DFT results

Formula & Symmetry & Case & Functional & Calculated minimum direct band gap [eV] \\
\hline
ordered Sn₀.₂₅Ge₀.₇₅Se & Pm & - & HSE06 & 1.421 \\
BaCaCdAs2 & Cmc21 & on the lattice of BaCaCdSb2 & M11 & 4.919 \\